First-principles data

InGeTe2 [R-3m, no. 166], -1% uniaxial strain along [1-100]
functional: r²SCAN
N(E) within ~0.2 eV of EF: 0.381 states/eV per atom
average Fermi velocity: 7.672 10⁵ m/s
energy relative to the unstrained structure: 0.439 meV/atom
uniaxial stress (+ tensile, − compressive): -0.534 GPa

DyCa2S3 [P-3m1, no. 164]
functional: PBEsol+SOC
N(E) within ~0.2 eV of EF: 1.125 states/eV per atom
highest spin moment of any atom: 4.360 Bohr magnetons
magnitude of the largest atomic orbital magnetic moment: 3.117 Bohr magnetons

AlB2-type MgB2 [P6/mmm], +3% uniaxial strain along [11-20], other dimensions held
functional: mBEEF
N(E) within ~0.2 eV of EF: 0.217 states/eV per atom
average Fermi velocity: 8.605 10⁵ m/s
energy relative to the unstrained structure: 11.10 meV/atom
uniaxial stress (+ tensile, − compressive): 12.84 GPa

SrNi2Si2 [I4/mmm]
functional: HSE12s
N(E) within ~0.2 eV of EF: 0.402 states/eV per atom